Simulation summary

When the reaction Si-CH3 + H2O → Si-OH + CH4 of one molecule with one Si-CH3 bond in amorphous SiCN:H with a hydrogen content of 39 at.% (simulation cell Si₃₆N₂₂C₂₈H₅₄) (single typical site: bond length 1.86 Å, Si under attack with 2 N and 2 C neighbors, departing C with 3 H and 1 Si neighbors and angles to the bond of 110°, 110° and 113°) is calculated with r²SCAN on r²SCAN+rVV10 geometries (remark: not checked against measurements; the glass is a bond-switching model), the pre-reactive complex energy relative to the separated reactants (free molecule and empty glass) is -0.34 eV.

We ran rev-vdW-DF2 on r²SCAN+rVV10 geometries on the reaction Si-CH3 + H2O → Si-OH + CH4 of one molecule with one Si-CH3 bond in Si₂₇C₁₈O₄₅H₅₄ model of organosilicate glass (SiCOH) with a methyl-to-silicon ratio of 2:3 (single typical site: bond length 1.84 Å, Si under attack with 3 O and 1 C neighbors, departing C with 3 H and 1 Si neighbors and angles to the bond of 109°, 110° and 113°) (remark: not checked against measurements; the glass is a bond-switching model) and found that its pre-reactive complex energy relative to the separated reactants (free molecule and empty glass) is -0.30 eV.

When the reaction Si-N + H2O → Si-OH + H-N of one molecule with one Si-N bond in amorphous-phase Si₂N₂O (local geometry of one bond selected for a low transition state: length 1.88 Å, Si–N–Si angles involving it 89° and 156°, 4 N nearest neighbours at the attacked Si, 3 Si at the leaving N) is calculated with r²SCAN+rVV10 (remark: not checked against measurements; a learned potential made the glass), the pre-reactive complex energy relative to the separated reactants (free molecule and empty glass) is -0.09 eV.

When the reaction Si-N + HF → Si-F + H-N of one molecule with one Si-N bond in amorphous silicon nitride with 20 at.% incorporated H (SiN:H, simulated as Si₄₄N₆₂H₂₆) (one site selected for a low-lying product, d(Si–N) = 1.86 Å, ∠Si–N–Si = 120° and 128° involving this bond, attacked Si with 4 N neighbors, leaving N with 3 Si) is calculated with r²SCAN+rVV10 (remark: not checked against measurements; the glass is a bond-switching model), the pre-reactive complex energy relative to the separated reactants (free molecule and empty glass) is 0.04 eV.

When the reaction Si-C + H2 → Si-H + H-C of one molecule with one Si-C bond in hydrogenated amorphous silicon carbide (SiC:H) with 42% H (modelled as Si40C44H60) (at one 1.94 Å bond picked for a low transition state, with the attacked Si bonded to 3 C and 1 Si, and the leaving C to 1 H and 3 Si at angles of 105°, 111° and 112° to the bond) is calculated with rev-vdW-DF2 on r²SCAN+rVV10 geometries (remark: not checked against measurements; the glass is a bond-switching model), the pre-reactive complex energy relative to the separated reactants (free molecule and empty glass) is 0.79 eV.